Simulation summary

Formula & Symmetry & Case & Functional & Surface energy σ [J/m²] \\
\hline
B2 Li2 Na2 O5 & Cmcm, no. 63 & (100) surface plane & r²SCAN & 0.7 \\